First-principles data

At the r2SCAN+D3(BJ) level, C3H3IN2O3 (P21/m) shows a K0 of 11 GPa.

At the CAM-B3LYP level, CsMg4SbAs2 (P4/mmm) shows a theoretical VBM–CBM gap of 4.2 eV.

According to HSE06, Mg4Nb2Se9 (P6_3/m, hexagonal) has a formation energy from the elements of -1.0 eV atom⁻¹.

At the PET-OMat-S (machine-learned potential) level, Co3Au2AgPb2 (Amm2) shows a volume of 19 Å³ per atom.

At the r2SCAN level, TiNbPb2As2 (P4mm, tetragonal) shows a DOS near EF (about ±0.2 eV) of 0.395 states/eV per atom.

At the r2SCANh level, LaYO2Te (I4mm, tetragonal) (-2.4% (001) biaxial strain, out-of-plane dimension fixed) shows a theoretical minimum vertical band gap of 3.214 eV.

According to WC, Pb3SnSe3Te (Amm2, orthorhombic) has a formation energy from the elements of -0.5 eV atom⁻¹.

According to HSE06, MoPd4 (I4/mmm) has a DOS near EF (about ±0.2 eV) of 0.623 states/eV per atom.

According to SevenNet-0 (machine-learned potential), CrHfTaC3 (Imm2) has a K0 of 263 GPa.

According to PBEsol, MgIn2SnO6 (P-6m2, hexagonal) has a formation energy from the elements of -1.8 eV atom⁻¹.

According to WC, Ca2Au4GaGe3 (P-4m2, tetragonal) has a theoretical VBM–CBM gap of 0.0 eV.

According to r2SCAN, LaAlSe2 (Cm) has a volume of 25 Å³ per atom.